Calculated properties

formula & symmetry & system & theory & remark & result \\
\hline
trigonal Sr$_2$RuGa$_6$ & No. 147 & Sn$_{Ga}$ defect, on 1 of 18 sublattice sites & PBEsol & - & density of states within about 0.4 eV of the Fermi energy 0.441 states/eV per atom \\
monoclinic Cu$_4$TiGeSe$_6$ & No. 8 & - & r²SCAN & - & average distance from Ge to its 4 nearest neighbors 2.414 Å; average distance from Ti to its 4 nearest neighbors 2.436 Å \\
monoclinic K$_2$TaNbO$_6$ & No. 8 & Va$_{O}^{0}$ defect (site 4 of 4), supercell of 30 atoms & r²SCAN & - & mean outward relaxation of the nearest neighbours around the defect 0.077 Å; maximum host-atom displacement 0.165 Å \\
monoclinic CdSiPAs (010) surface & No. 9 & film thickness 4.1 Å & HISS & - & theoretical band gap 2.03 eV \\
tetragonal SnCdHg$_2$Se$_4$ & No. 121 & - & PET-MAD-S 1.6 (machine-learned potential) & - & single-crystal elastic constant C11 53.10 GPa; single-crystal elastic constant C12 42.61 GPa; single-crystal elastic constant C13 41.14 GPa; single-crystal elastic constant C33 47.91 GPa; single-crystal elastic constant C44 -3.55 GPa; maximum phonon frequency at Γ (simulation cell) 171.0 cm-1 \\
rhombohedral KTlInTiCl$_6$ & No. 146 & - & PBEsol & - & magnetization M 0.10 Bohr magnetons per atom \\
rhombohedral HfZr$_2$MoC$_4$ & No. 160 & Hf$_{Zr}^{0}$ defect (site 1 of 2), supercell of 32 atoms & r²SCAN & - & mean outward relaxation of the nearest neighbours around the defect -0.014 Å \\
Zr2ZnGa3 & R-3m & neutral Zn-on-Ga antisite, 24-atom cell, from the pure elements & BEEF-vdW & doubtful: it includes the strain energy of another functional's geometry & formation energy 0.16 eV \\
Y2PtGa2 & - & (010) film, about 8 Å thick (on the ordered crystal's own axes), with Al for the outermost Ga & HSE06 & doubtful: this k-mesh is coarse for a metal & vacuum work function 3.84 eV \\
cubic VW$_3$ & No. 225 & - & WC & - & density of states within about 0.2 eV of the Fermi energy 0.422 states/eV per atom; average Fermi velocity 7.016 10⁵ m/s \\
monoclinic RhNbO$_4$ & No. 13 & - & HSE06 & - & theoretical band gap 2.00 eV \\
Fe3Pt2Pd & P4/mmm & (101) surface, 10.4 Å film & HISS & - & vacuum work function 4.35 eV \\
trigonal Cd$_2$Zn$_2$SeTe$_3$ & No. 156 & Bi$_{Te}$ defect (site 2 of 3), on 1 of 12 sublattice sites & r2SCAN+D3(BJ)-ATM & doubtful: the moment doesn't fit the electron count, so bands are partly filled on this k-mesh & net spin magnetization integrated over the cell 0.778 μB; maximum atom-resolved spin moment 0.193 μB \\
Si2CSn & Fmm2 & (100) surface, 12.8 Å film & r²SCAN & - & γ$_{surf}$ 1.03 J/m2 \\
In4Bi & C2/m & (010) surface, 7.0 Å film & PBEsol & - & γ$_{surf}$ 0.43 J/m2 \\
triclinic Na$_2$MnP$_2$O$_7$ & No. 2 & Cd$_{Na}$ defect (5-fold site), on 1 of 8 sublattice sites & LDA & doubtful: it includes the strain energy of another functional's geometry & ΔE$_{sub}$ 3.89 eV \\
monoclinic V$_2$MoSe$_6$ & No. 12 & - & rVV10 & without LO-TO splitting & highest-frequency Γ mode without LO–TO splitting 339 cm-1 \\
trigonal NaLi$_2$LaP$_2$ & No. 164 & Pd$_{Li}$ defect, on 1 of 18 sublattice sites & r²SCAN & doubtful: the result may have an error that comes from the set-up or the analysis & mean dopant–neighbour distance over the 7 closest atoms 2.753 Å \\
trigonal Mg$_2$CdZnSe$_4$ & No. 156 & - & HSE06 & - & theoretical max. energy gap near E$_F$ 2.295 eV; theoretical energy separation between the highest filled and lowest empty states 2.295 eV \\
ScNiCu & Cmcm & (100) surface, 3.9 Å film & HSE06 & - & vacuum work function 3.84 eV \\
tetragonal SrAu$_2$Zn$_2$ (100) surface & No. 139 & film thickness 6.3 Å & PBEsol & - & vacuum work function 3.69 eV \\
rhombohedral Hf$_2$TiVN$_4$ & No. 166 & O$_{N}$ defect (next to 3 Hf and 3 V), x_O = 6.25% & PBEsol+DMFT & - & largest paramagnetic-state d-shell local moment at long times 1.593 μB; largest instantaneous d-shell magnetic moment 2.269 μB \\
cubic Ra$_2$Sn (311) surface & No. 225 & film thickness 10.2 Å & HSE06 & - & theoretical band gap 0.00 eV \\
LiNbO2 & P63/mmc & W substituting for Nb, 1 in 8 & LDA & doubtful: it includes the strain energy of another functional's geometry & ΔE$_{sub}$ 3.41 eV \\
rhombohedral Pt$_6$TeSe$_5$ & No. 155 & - & PBEsol & doubtful: the cell and its end members may not have kept one structure & mixing energy relative to PtTe and PtSe in the P63/mmc structure 5.501 meV/atom \\
orthorhombic Al$_2$NP & No. 26 & - & PET-OMAD-S+D3(BJ) (machine-learned potential) & - & bulk modulus 132 GPa \\
tetragonal GdOs$_2$Si$_2$ & No. 139 & Au$_{Os}$ defect, on 1 of 10 sublattice sites & PBEsol & - & lattice parameter along the a axis 4.124 Å; cell parameter along the c axis 9.781 Å; mean dopant–neighbour distance over the 4 closest atoms 2.503 Å; change in average atomic volume 0.530 % \\
trigonal Zr$_3$IrCoNiAl$_3$ & No. 143 & Ir$_{Al}^{0}$ defect, supercell size: 27 atoms, reference: pure elements & r²SCAN & - & formation energy 0.58 eV \\
LiO3 & Imm2 & (010) surface, 7.5 Å film & PBEsol & - & vacuum work function 6.25 eV \\
tetragonal LaCdInGaAl$_4$ & No. 99 & - & PET-OMAD-S (machine-learned potential) & doubtful: the cell and its end members may not have kept one structure & mixing energy relative to LaCdGa$_2$Al$_4$ and LaCdIn$_2$Al$_4$ in the P4/mmm structure 0.958 meV/atom \\
orthorhombic Ba$_3$SrIr$_8$Cu$_2$Sb$_6$ & No. 42 & - & PBEsol & - & density of states within about 0.4 eV of the Fermi energy 0.561 states/eV per atom; mixing energy relative to Sr$_2$Ir$_4$CuSb$_3$ and Ba$_2$Ir$_4$CuSb$_3$ in the P$\bar{4}$m2 structure 0.249 meV/atom \\
orthorhombic In$_2$BiSe$_2$S$_2$ & No. 74 & - & r²SCAN & - & average distance from Se to its 4 nearest neighbors 2.840 Å \\